Simulation summary

SOGGA predicts that Nb2PdTe4 (C2/m) has a heat of formation of -0.5 eV atom⁻¹. DFT-PBEsol predicts that Nb3C4 (Immm, orthorhombic) has a heat of formation of 0.2 eV atom⁻¹. r2SCAN+D3(BJ) predicts that Nb5Se2 (I4/mmm) has a heat of formation of -0.5 eV atom⁻¹. DFT-PBEsol gives In2YbO4 (C2/m, monoclinic) a heat of formation of -2.1 eV atom⁻¹. DFT-PBEsol gives Ag3Cu3La2Sr (P-62m, hexagonal) a heat of formation of -0.2 eV atom⁻¹. RPA@r2SCAN predicts that Mo3HfC2N2 (R-3m, rhombohedral) (remark: doubtful: it includes the strain energy of another functional's geometry) has a heat of formation of -0.3 eV atom⁻¹. DFT-PBEsol gives Ni3Pt2B2 (C2/m, monoclinic) a heat of formation of -0.3 eV atom⁻¹. DFT-r2SCAN gives CuZrSiP (P4/nmm, tetragonal) a heat of formation of -0.8 eV atom⁻¹. PBEsol+D3(BJ) gives SrHOI (C2/m, monoclinic) (remark: doubtful: it includes the strain energy of another functional's geometry) a heat of formation of -2.1 eV atom⁻¹. DFT-PBEsol gives Sr2MgNbO6 (C2/m) a heat of formation of -2.8 eV atom⁻¹. r2SCAN+D3(BJ) gives C2H8NO2P (P2_1/c, monoclinic) a heat of formation of -0.7 eV atom⁻¹. PET-OMat-S (machine-learned potential) gives Co5Al (P-62m) a heat of formation of -0.1 eV atom⁻¹.